{"compound": "lithium disilicate (Li2Si2O5)", "space_group": "I222, orthorhombic", "method": "r²SCAN", "magnetization M [μB per atom]": 0.0}
{"compound": "CsKBa2F6", "space_group": "P21/m, monoclinic", "method": "r²SCAN", "magnetization M [μB per atom]": 0.0}
{"compound": "Fe2GeO4", "space_group": "Fd-3m", "method": "PBE", "magnetization M [μB per atom]": 1.1}
{"compound": "Cs2SbBr6Cl", "space_group": "Fm-3m, cubic", "method": "HSEsol", "magnetization M [μB per atom]": 0.0}
{"compound": "Cs2TlCrF6", "space_group": "Fm-3m, cubic", "method": "r2SCAN+U", "remark": "the magnetic order is undecided", "magnetization M [μB per atom]": 0.3}
{"compound": "Cs7Bi5Sb6", "space_group": "R-3m", "method": "r2SCAN+rVV10", "magnetization M [μB per atom]": 0.0}
{"compound": "Li10Mn8Ni9Ge9", "space_group": "Imm2", "method": "r²SCAN", "magnetization M [μB per atom]": 0.9}
{"compound": "Ba2BiPaO6", "space_group": "Fm-3m", "method": "r²SCAN", "magnetization M [μB per atom]": 0.0}
{"compound": "TiNb2WC4", "space_group": "P3m1", "method": "r²SCAN", "magnetization M [μB per atom]": 0.0}
{"compound": "CsMgPdF5", "space_group": "Pnma, orthorhombic", "method": "r2SCAN+rVV10", "magnetization M [μB per atom]": 0.0}
{"compound": "Ba4ZnS5", "space_group": "C2/m, monoclinic", "method": "r²SCAN", "magnetization M [μB per atom]": 0.0}
{"compound": "zinc hexafluorogermanate (ZnGeF6)", "space_group": "R-3, rhombohedral", "method": "r²SCAN", "magnetization M [μB per atom]": 0.0}
{"compound": "CuBe3GaTe5", "space_group": "P1, triclinic", "method": "r²SCAN", "magnetization M [μB per atom]": 0.0}
{"compound": "LiLa2AuO6", "space_group": "P21/c, monoclinic", "method": "r²SCAN", "magnetization M [μB per atom]": 0.0}
{"compound": "Nb2AlC MAX phase", "space_group": "P63/mmc", "method": "r²SCAN", "magnetization M [μB per atom]": 0.0}
{"compound": "LuBS3", "space_group": "Pna21, orthorhombic", "method": "r²SCAN", "magnetization M [μB per atom]": 0.0}
{"compound": "LiGd2TaO6", "space_group": "P21/c, monoclinic", "method": "PBE", "magnetization M [μB per atom]": 0.0}
{"compound": "TlAcO3", "space_group": "Pnma", "method": "r²SCAN", "magnetization M [μB per atom]": 0.0}
{"compound": "aluminum thallium sulfate (TlAl(SO4)2)", "space_group": "R-3m, rhombohedral", "method": "r2SCAN+rVV10", "magnetization M [μB per atom]": 0.0}
{"compound": "CdNi3Mn6F20", "space_group": "P2", "method": "r2SCAN+U", "remark": "the magnetic order is undecided", "magnetization M [μB per atom]": 0.8}
{"compound": "AuSn2P2", "space_group": "R-3m, rhombohedral", "method": "r²SCAN", "magnetization M [μB per atom]": 0.0}
{"compound": "Na2FeO3", "space_group": "C2, monoclinic", "method": "r2SCAN+U", "magnetization M [μB per atom]": 0.0}
{"compound": "YRhTe", "space_group": "F-43m, cubic", "method": "r²SCAN", "magnetization M [μB per atom]": 0.0}
{"compound": "CoF4", "space_group": "I-43m", "method": "r2SCAN+U", "magnetization M [μB per atom]": 1.0}